Formula  Case  Functional  Remark  Result
amorphous 5:1:6 indium-gallium-zinc oxide  O atom (bonded to 3 In and 1 Zn at 1.93 to 2.41 Å), defect-free, melt-quenched sample 4  r²SCAN  such values missed their lab check; a learned potential made the glass; the sign means little, as η is near 1  ¹⁷O quadrupolar coupling constant C_Q -2.27 MHz; quadrupole asymmetry parameter η 0.92
otherwise adsorbate-free GaN(10-10) surface  reaction CH3* → CH2* + H* (decomposition of an adsorbed fragment; the group's H moves to a surface N atom that is three or more bonds from its site, and its C atom bonds to a surface Ga atom that is two bonds from its site) at two bonded surface atoms (Ga-CH3 and N-H), 1.32 nm² surface cell  transition-state theory on HSE06-D3(BJ)//r²SCAN+rVV10  r2SCAN+rVV10 missed its lab check on barriers  log10(k/s⁻¹) at 700 °C 0.7; log10(k/s⁻¹) at 900 °C 2.7; log10(k/s⁻¹) at 1100 °C 4.1
P21/c monoclinic phase of HfO$_2$ with N dopants at 3.12% of anion sites and charge-neutralizing O vacancies at 1.56% of sites  epitaxially matched to polar-phase (111) at 0% in-plane biaxial strain, oriented to minimize its own energy, Hf$_{32}$O$_{61}$N$_2$ cell  r²SCAN+rVV10  the monoclinic phase is strongly distorted  V/N$_{cation}$ 34.94 Å^3; mean biaxial stress (tension positive) 3.1 GPa
pristine Cu(111)  reaction Mo(NtBu)2(NMe2)2 → Mo(NtBu)2(NMe2)* + NMe2* (Mo(NtBu)2(NMe2)2 = bis(tert-butylimido)bis(dimethylamido)molybdenum), 10 Pa gas pressure, 1.48 nm² cell  transition-state theory on r²SCAN+rVV10  this method missed its lab check on sticking probabilities  Arrhenius activation energy of the reaction from the adsorbed state at 250 °C 0.80 eV; log10 of the frequency factor for reaction of the adsorbed molecule in s⁻¹ at 250 °C 13.8; log10 of the rate constant from the adsorbed state in s⁻¹ at 250 °C 6.0; log10 of the reverse rate constant in s⁻¹ at 250 °C 0.6; log₁₀ of the forward reaction rate per surface site (s⁻¹) at 250 °C, back reaction ignored 4.1
bare Ru(0001) surface  surface Ru atom (bonded to 9 Ru, and to O and Ru of the adsorbate; 0.1 Å above the adsorbate-free surface's top heavy atom; one of 2 alike) beside reacted RuO4 (split into O2Ru (on Ru) and 2 × O (on Ru)), coverage 0.99 × 10¹⁴ cm⁻²  r²SCAN ΔSCF on r²SCAN+rVV10 geometries  its lab check passed, but had no case like this; other products may be lower  E$_B$(Ru 3d5/2) (E$_F$ = 0, calibrated to one experimental line) 280.10 eV; XPS chemical shift of Ru 3d5/2 from the substrate component 0.11 eV; initial-state component of the Ru 3d5/2 binding energy shift with respect to the substrate line 0.12 eV; final-state relaxation term in BE(Ru 3d5/2) − BE(substrate Ru 3d5/2) -0.01 eV
Ti at the bcc Mo Σ11 (332)[1-10] symmetric tilt boundary  area per solute atom of 0.93 nm²  PBEsol  only its sign in r2SCAN was checked against measurements  Rice-Wang change in work of separation per solute atom, solute left in its as-cleaved position (negative if embrittling) -0.12 eV
regular O atom near the a-HfO$_2$/a-In$_2$O$_3$ interface  3.7 Å into the amorphous In2O3 from interface 1, total charge +1, reaction: O-H → H on another O, sought towards the channel's middle  r²SCAN + harmonic transition-state theory  one path at one site in one model; only H's modes are counted; no tunnelling; not checked against measurements  k$_r$,H/k$_r$,D at 125 °C 3.5; k$_r$,H/k$_r$,D at 400 °C 2.3
free pair of neutral calcium and platinum atoms  lowest state found, impact parameter b = 0, vs. E$_{cm}$  scalar-relativistic Hartree-Fock  not checked against measurements  distance of closest approach at 300 eV 0.856 Å; distance of closest approach at 1000 eV 0.629 Å; distance of closest approach at 3000 eV 0.445 Å
gaseous MoOF2  -  ωB97M-V//PBE0-D3(BJ)  -  energy of the broken-symmetry singlet relative to the triplet 24.6 kJ/mol
gaseous Zr(MeCp)2Me(OMe)  name: methoxo(methyl)bis(methylcyclopentadienyl)zirconium  ωB97X-D3(BJ)  -  ZPE correction 8.272 eV
organosilicate glass (SiCOH) with two methyl groups to three Si (modelled as Si27C18O45H54)  reaction Si-CH3 + NH3 → Si-NH2 + CH4 of one molecule with one Si-CH3 bond, at one 1.83 Å bond picked for a low transition state, with the attacked Si bonded to 3 O and 1 C, and the leaving C to 3 H and 1 Si at angles of 110°, 110° and 112° to the bond, in the product  r²SCAN+rVV10  the glass is a bond-switching model  Si–N_mol distance at the attacked Si 1.68 Å
the reaction RhCl(CO)* → RhCl* + CO* on Rh(111) precovered with 6.0 N per nm²  1.01 nm² cell  RPBE//rev-vdW-DF2  the layer has a lower arrangement that the search missed; the barrier may be too high, as the path starts above the reactants' lowest state; the layer rearranges into a higher form than its reference, and a lower one may exist  activation barrier relative to the adsorbed reactant 1.04 eV; reverse activation energy relative to the separately adsorbed products 0.90 eV; transition-state destabilization relative to the clean surface, both energies referenced to the gas (positive = less stable) 1.10 eV
amorphous 3:1:1 indium-gallium-zinc oxide  Zn atom (bonded to 4 O; 3.64 Å from the defect) at an O vacancy holding one H (charge +1; as H on metal; the missing O was bonded to 2 In and 1 Zn; nearest metals In at 1.9 Å, In at 2.2 Å, Zn at 3.0 Å, Ga at 3.2 Å and In at 3.7 Å)  r²SCAN  not checked against measurements; a learned potential made the glass; includes a lasting rearrangement of the glass; without the cell's charged background, about 0.2 eV higher per unit of positive charge; with the core hole its sign may differ  initial-state Zn 1s binding energy relative to the average for zinc in the defect-free film -0.11 eV; initial-state ΔBE(Zn 1s) vs. the same atom without the defect -0.01 eV
cadmoselite (cadmium selenide)  interstitial copper atom (Cu$_{i}$)  HSE06  a lower state may be missing; this method missed its lab check  highest thermodynamically stable charge state 1 e; lower limit of the stable charge states 0.00 e
reaction Ti(N(CH3)2)2* → Ti(CH3NCH2)(N(CH3)2)* + H* on Si-terminated C49-TiSi2(021) (axes a < c < b)  -  r²SCAN+rVV10//rev-vdW-DF2  the same calculation in rev-vdW-DF2 missed its lab check; the barrier may be too low, as DFT didn't follow the whole path  activation barrier relative to the adsorbed reactant 0.88 eV
gallium(III) arsenide  chromium-for-gallium substitution (Cr$_{Ga}$), spin-polarized, total moment 3 μB at charge state 0 and 4 μB at charge state -1  r²SCAN  such energies were too low in their lab check  vertical emission energy for radiative electron capture at charge state 0 0.17 eV; vertical photoionization energy for electron emission from charge state -1 0.40 eV; vertical PL energy, valence band hole captured by the defect at q = -1 0.56 eV; vertical photoionization energy for hole emission from charge state 0 0.79 eV
clean CoSi$_2$(111) with the surface stacking sequence Si/Co/Si  surface Si atom (bonded to 4 Co and 2 Si, and to C of the adsorbate; 1.0 Å below the adsorbate-free surface's top heavy atom) beside reacted CF (split into C (on Si) and F (on Si)), coverage 0.91 × 10¹⁴ cm⁻²  r²SCAN+rVV10  other products may be lower  shortest Si–Co bond length 2.28 Å; longest Si–Co bond 2.54 Å; min. Si-Si bond distance 2.52 Å; longest Si–Si bond length 2.58 Å; distance from surface Si to the bonded C atom of the adsorbate 1.90 Å
the transition state of the gas-phase ligand exchange GeCl4 + SiH(CH3)3 → GeHCl3 + SiCl(CH3)3  singlet path  ωB97X-D3(BJ)  -  unsigned imaginary frequency ν$_i$ 204 cm-1; length of the extra germanium-silicon bond connecting the two reaction partners 3.08 Å; Ge-Si Mayer bond order (extra bond between the reactants) 0.14; net Hirshfeld charge on the first reactant moiety -0.24 e
amorphous HfO$_2$ film surface with an areal OH density of 6.7/nm²  reaction O-H* + SiMe2(NMe2)2 → O-SiMe2(NMe2)* + HNMe2 (SiMe2(NMe2)2 = bis(dimethylamino)dimethylsilane), 1.19 nm² supercell  r²SCAN+rVV10  one patch of a glass that a learned potential made  q$_{Bader}$ of the reacting H atom at the transition state 0.61 e; q$_{Bader}$ of the reacting Si atom at the transition state 3.04 e; q$_{Bader}$ of the reacting N atom at the transition state -1.48 e
gas-phase DI channel e⁻ + RuO$_3$F$_2$ → 2e⁻ + RuO$_3$F⁺ + F  -  B2GP-PLYP-D3(BJ)//ωB97X-D3(BJ)  not checked against measurements; the double hybrid and the other functionals disagree  thermochemical threshold at 0 K 10.14 eV
a-Ga-Zn-O (Ga:Zn = 2:1) containing an H_i defect  model 1 (168 atoms/cell), Fermi level at E$_C$, reservoir ½H$_2$  DD-PBE0  a learned potential made the glass; not checked against measurements; includes a lasting rearrangement of the glass  lowest formation energy over all sites for a hydroxyl next to two trapped electrons at charge -1 -0.61 eV
aqueous Ti-O scission with H$_2$PO$_4$⁻ as the etching species (Ti(OH)$_3$-OTi(OH)$_3$ cluster for TiO$_2$)  3 added explicit waters, c(etchant) = 1 mol/L, via initial addition of the new group to the metal  r²SCAN-D4/SMD//B3LYP-D4  this method missed its lab check; includes the metal's uptake of water; the metal may hold too few waters; forms with a further bridge, which can be much lower, were left out  complexation free energy at 25 °C (reactant complex minus separated reactants) -19.6 kJ/mol; ΔG of TS1 for Ti-O bond formation at 25 °C with respect to the separate reactants -12.8 kJ/mol; ΔG(INT1) at 25 °C relative to separated reactants (scissile bond intact, incoming non-water ligand coordinated to the metal) -36.0 kJ/mol; ΔG(separated reactants → transition state 2) for forming the Ti–O bond at 25 °C -26.1 kJ/mol; relative Gibbs energy ΔG of INT2 (bond uncleaved, incoming non-water group bound to the metal, 25 °C, separated reactants as zero) -52.8 kJ/mol; ΔG(separated reactants → TS3) at 25 °C with 2 H transfers in TS3 -4.6 kJ/mol
amorphous HfSiO4  one H2 molecule  rev-vdW-DF2 on r²SCAN+rVV10 geometries  not checked against measurements; a learned potential made the glass  solution energy at the most stable site (relative to the free gas, negative if bound, median of 5 cells) -0.17 eV
reaction TiCpCl3* → TiCl3* + (Cp)* on Al-terminated Al3Ti(110)  -  RPBE//rev-vdW-DF2  this method puts whole depositions too far uphill  ΔE$_{rxn}$ (species adsorbed separately) 0.08 eV